When NiAs-type PtSb is calculated with phonons alone in r²SCAN, at 300 K, the r2SCAN electron mean free path at 300 K is 6.7 nm.
When ZrN [P63/mmc] is calculated with phonons alone in r²SCAN, at 300 K, the r2SCAN electron mean free path at 300 K is 8.2 nm.
We ran phonons alone in r²SCAN, at 300 K on ScPtBe [No. 63] and found that its r2SCAN electron mean free path at 300 K is 5.5 nm.
When Sc₂PbN [No. 194] is calculated with phonons alone in r²SCAN, at 300 K, the r2SCAN electron mean free path at 300 K is 10.9 nm.
We ran phonons alone in r²SCAN, at 300 K on ScO (scandium(II) oxide) [No. 194] and found that its r2SCAN electron mean free path at 300 K is 4.8 nm.
We ran phonons alone in r²SCAN, at 300 K on CaNi₂Cu₂Si [No. 65] and found that its r2SCAN electron mean free path at 300 K is 7.6 nm.
When KZr₅N₆ [No. 187] is calculated with phonons alone in r²SCAN, at 300 K, the r2SCAN electron mean free path at 300 K is 3.0 nm.
We ran phonons alone in r²SCAN, at 300 K on Li4B3C5 [Cmm2] and found that its r2SCAN electron mean free path at 300 K is 33.1 nm.
We ran phonons alone in r²SCAN, at 300 K on TbPd₂PtB [No. 99] and found that its r2SCAN electron mean free path at 300 K is 21.3 nm.
When rock-salt LuS [Fm-3m] is calculated with phonons alone in r²SCAN, at 300 K, the r2SCAN electron mean free path at 300 K is 3.7 nm.
We ran phonons alone in r²SCAN, at 300 K on Hf2Ti4Os5Hg [P4/mmm] and found that its r2SCAN electron mean free path at 300 K is 13.1 nm.
We ran phonons alone in r²SCAN, at 300 K on NaPbPt₆O₈ [No. 200] and found that its r2SCAN electron mean free path at 300 K is 18.6 nm.
When Zr₄BeSiB₆ [No. 25] is calculated with phonons alone in r²SCAN, at 300 K, the r2SCAN electron mean free path at 300 K is 27.6 nm.
When Pt₂Ga₃ [No. 164] is calculated with phonons alone in r²SCAN, at 300 K, the r2SCAN electron mean free path at 300 K is 7.8 nm.
We ran phonons alone in r²SCAN, at 300 K on Sc₃Hf₃Os₄Ir₂ [No. 25] and found that its r2SCAN electron mean free path at 300 K is 77.4 nm.
When PtAu₄ [No. 87] is calculated with phonons alone in r²SCAN, at 300 K, the r2SCAN electron mean free path at 300 K is 35.6 nm.
We ran phonons alone in r²SCAN, at 300 K on CaZn₂Al₂Ge₂ [No. 164] and found that its r2SCAN electron mean free path at 300 K is 28.3 nm.
We ran phonons alone in r²SCAN, at 300 K on TbScB4 [P6/mmm] and found that its r2SCAN electron mean free path at 300 K is 9.8 nm.
We ran phonons alone in r²SCAN, at 300 K on Li₂NdAgBi [No. 129] and found that its r2SCAN electron mean free path at 300 K is 6.0 nm.
When trigonal platinum dibismuthide [No. 157] is calculated with phonons alone in r²SCAN, at 300 K, the r2SCAN electron mean free path at 300 K is 6.4 nm.
When YSc₇O₄ [No. 160] is calculated with phonons alone in r²SCAN, at 300 K, the r2SCAN electron mean free path at 300 K is 4.7 nm.
When Mg₃B₄O [No. 166] is calculated with phonons alone in r²SCAN, at 300 K, the r2SCAN electron mean free path at 300 K is 10.1 nm.
When Ni₃InGa₂ [No. 187] is calculated with phonons alone in r²SCAN, at 300 K, the r2SCAN electron mean free path at 300 K is 18.3 nm.
We ran phonons alone in r²SCAN, at 300 K on beta-nickel monoaluminide and found that its r2SCAN electron mean free path at 300 K is 18.9 nm.